V_O–N pair near the monoclinic HfO2(001)/amorphous SiO2 heterointerface, interface 1, 2.5 Å deep in the monoclinic HfO2 | TASK (remark: one site in one model; the same calculation in HSE06 missed its lab check) | CTL (+2/-1) relative to the m-HfO2 VBM 1.31 eV